Formula & Space group & Case & Functional & Remark & Substitution energy E$_{sub}$ [eV] \\
\hline
SiGe & P1 & Al substituting for Si (site 6 of 6), 1 in 24 & DFT (PBE) & doubtful & 0.31 \\
ordered InP$_{0.5}$Sb$_{0.5}$ & P3m1, trigonal & Ge replacing Sb, +0.5% biaxial strain in the (0001) plane, 1/9 doping & DFT-LDA & - & 0.45 \\
orthorhombic KCNS & - & O replacing N, 1 out of 8 & DFT (PBEsol) & - & -0.68 \\
cubic ZrOS & - & N replacing S, 1 out of 8 & MACE-MPA-0 (machine-learned potential) & - & 1.97 \\
Cu$_2$HfP$_2$ & P-3m1, trigonal & Te replacing P, 1 out of 12 & DFT (PBE) & doubtful: it includes the strain energy of another functional's geometry & 1.53 \\
rutile-type CoF$_2$ & - & Al replacing Co, -1.6% biaxial strain in the (001) plane, 1/8 doping & DFT (PBEsol) & doubtful & -5.55 \\
Rb2PtCl4 & P4/mmm & Bi substituting for Pt, 1 in 4 & DFT (PBEsol) & - & -0.51 \\
SiGe$_2$N$_4$ & I-42d, tetragonal & Ga replacing Ge, 1 out of 8 & DFT (PBEsol) & - & 0.66 \\